- bare Mo(110), reaction ZnEt2 → ZnEt* + Et* (ZnEt2 = diethylzinc), 1.12 nm² cell, gas at 10 Pa: transition-state theory on r2SCAN+rVV10 (remark: this method missed its lab check on sticking probabilities; the saddle may be that of another motion) log10 of the prefactor of the reaction from the adsorbed state in s⁻¹ at 250 °C 12.5, log k (base 10, k in s⁻¹) for the surface reaction from the adsorbed state at 250 °C 12.3